First-principles data

[WC] LaPtGa2Ge in Fmm2: DOS within ~0.4 eV of E_F = 0.344 states/eV per atom